First-principles data

Mg3O4Zn [Pmm2, orthorhombic], under 12 GPa
functional: DFT (PBEsol)
V/N: 10.3 Å³/atom